crystal  space group  theory  result
Na4LiVCl8  Cmmm  r²SCAN+U shifted to the HSE06 gap  E_onset (direct absorption, α = 1/μm) 3.95 eV; computed absorption threshold measured from the band-gap energy 0.89 eV; E_onset (direct absorption, α = 10/μm) 4.01 eV; absorption coefficient at 589 nm from direct transitions 0.00 per μm; ideal PCE at 0.5 μm absorber thickness (direct transitions only) 0.1 %
Pd4Pt5Zn2  C2/m  DFT (r2SCAN)  Vzz(Zn) -2.35 ×10²¹ V/m²; ηQ(Zn) 0.87; magnitude of the Zn quadrupole coupling constant 6.92 MHz; frequency of the uppermost Zn NQR line 1.87 MHz
Ag8Te  I4/mmm  DFT (r2SCAN)  reflectance (λ = 450 nm) 57 %; reflectance (λ = 550 nm) 61 %; reflectance (λ = 633 nm) 69 %; reflectance (λ = 650 nm) 69 %
Rb2LiBO3  C2  r²SCAN + spin-orbit coupling  magnitude of the valence-band spin splitting 3 meV; SOC-induced conduction-band spin splitting 0.00 meV
Y2Pt3AuGe4  P-4m2  DFT (r2SCAN)  Drude plasma energy ħΩ_p 5.20 eV; root mean square (RMS) electron velocity on the Fermi surface 6.98 ×10⁵ m/s; product of resistivity and mean free path 13.3 ×10⁻¹⁶ Ω m²; minimum plasma energy ħω_p 4.27 eV; maximum plasma energy ħω_p 5.61 eV; product of resistivity and electron mean free path along the most favourable axis 11.4 ×10⁻¹⁶ Ω m²
Sc5Sb4Te  Immm  r²SCAN+rVV10  computed band gap 0.0 eV
AuCrO2  R-3m  r²SCAN+U  atomic volume 12 Å^3/atom
PdU2S4  Fdd2  hybrid DFT (HSE06)  computed band gap 1.0 eV
Ba2SrGa2Si2  Immm  DFT (r2SCAN)  imaginary part of the interband dielectric function at 0.5 eV 5.5; imaginary part of the interband dielectric function at 0.75 eV 9.7; imaginary part of the interband dielectric function at 1 eV 12; imaginary part of the interband dielectric function at 1.25 eV 13; imaginary part of the interband dielectric function at 1.5 eV 12; imaginary part of the interband dielectric function at 2 eV 14
CrRu  P63/mmc  DFT (r2SCAN)  enthalpy of formation 0.2 eV atom⁻¹
Sr2Pd3ZnAl4  P-4m2  DFT (r2SCAN)  mean atoms-in-molecules (AIM) basin volume for Sr 18.5 Å3; mean atoms-in-molecules (AIM) basin volume for Pd 31.5 Å3; mean atoms-in-molecules (AIM) basin volume for Zn 22.2 Å3; mean atoms-in-molecules (AIM) basin volume for Al 12.1 Å3
NaAlTeS  Cc  r²SCAN+rVV10 shifted to the HSE06 gap  refractive index at 589 nm at 7° to the c axis 2.24; refractive index along the b axis at 589 nm 2.38; refractive index at 589 nm nearly normal to the bc plane 2.42